Calculated properties

BaSn2O3 in #15
functional: PBEsol
volume: 20.3 Å^3/atom

KLiCdSe2 in P3m1
functional: PBEsol
remark: without LO-TO splitting
highest Γ-point phonon frequency: 315 1/cm

BaIn2 in #194
functional: HSE06
volume: 33.0 Å^3/atom

zinc-blende BeS in F-43m, at 3 GPa
functional: PBEsol
static k value: 7.1

Zr3SiO in #63
functional: OFR2
density of states N(E) averaged over approximately EF ± 0.2 eV: 0.354 states/eV per atom

Zr3Au2Cd in #123
functional: HSE06
wavenumber of the lowest-lying optical phonon at the Brillouin zone centre (negative if imaginary): 57.65 1/cm

SiSn in #187, (0001) biaxial strain, ε = +0.8%
functional: r2SCAN
strain-induced change in total energy: 1.677 meV per atom
mean in-plane stress σ∥ (positive = tensile): 1.230 GPa

Sc3SnO in #221
functional: MACE-MPA-0 (machine-learned potential)
isotropic shear modulus μ (Hill approximation): 49.23 GPa
Young's modulus (Voigt–Reuss–Hill average): 127.0 GPa
stiffness matrix element C11: 153.4 GPa
stiffness matrix element C12: 74.27 GPa
stiffness matrix element C44: 56.99 GPa
polycrystalline Poisson's ratio ν (Hill average): 0.290

CaInGe in P63/mmc
functional: PBEsol
ρλ along the c-axis: 16.60 10⁻¹⁶ Ω m²

Sn2SeS in #141
functional: HSE06
volume: 25.9 Å^3/atom

ScLaO3 in C2/c
functional: PBEsol
B0: 156 GPa

Zr4Ta3TiGe4 in #121
functional: AM05
ΔEf: -0.71 eV/atom

Sr2LaCu in #99
functional: PET-OMat-S (machine-learned potential)
B0: 21 GPa

CsRbK2Cl4 in #10
functional: HSE06
calculated lowest direct bandgap: 6.177 eV
isotropic shear modulus μ (Hill approximation): 8.11 GPa
Young's modulus (Voigt–Reuss–Hill average): 20.66 GPa
polycrystalline Poisson's ratio ν (Hill average): 0.274
isotropic aggregate VP: 3.209 km s⁻¹
transverse sound velocity vt of the polycrystalline aggregate: 1.790 km s⁻¹

LaCoP in #109, (001) biaxial strain, ε∥ = +1.6%, ε⊥ = 0
functional: HSE06
wavenumber of the lowest-lying optical phonon at the Brillouin zone centre (negative if imaginary): 70.43 1/cm

In2Sn in #12
functional: LDA
wavenumber of the lowest-lying optical phonon at the Brillouin zone centre (negative if imaginary): 34.87 1/cm

RhPt2Zn in I-4m2
functional: PBEsol
wavenumber of the lowest-lying optical phonon at the Brillouin zone centre (negative if imaginary): 82.68 1/cm
phonon-limited basal-plane resistivity at 300 K: 44.93 μΩ cm
ρc (phonon-limited, 300 K): 78.85 μΩ cm
EPC constant λ: 0.841
300 K electron mean free path: 2.545 nm

SbP3 in #146
functional: rSCAN
calculated band gap Eg: 0.98 eV

Li2Pb2Se3 in C2/m
functional: PBEsol
remark: doubtful
static k value: 39.1

Sn5Se3Te2 in #71
functional: r2SCAN+rVV10
remark: doubtful: it includes the strain energy of another functional's geometry
ΔEf: -0.36 eV/atom

Rb2TiBr4Cl2 in I4/mmm
functional: PET-OMAD-S (machine-learned potential)
volume: 30.0 Å^3/atom

CrFe2Ir9 in #164
functional: PBEsol+DMFT
max. long-lived d moment (PM state): 1.264 μB
maximum instantaneous local moment of a d shell: 2.218 μB
quasiparticle mass enhancement 1/Z: 1.655

Cu2Zn4GeSi in P-6m2
functional: r2SCAN+D3(BJ)
density of states N(E) averaged over approximately EF ± 0.2 eV: 0.296 states/eV per atom

SrCaO2 in #141, -3% uniaxial deformation along [110]
functional: LDA
calculated band gap Eg: 3.24 eV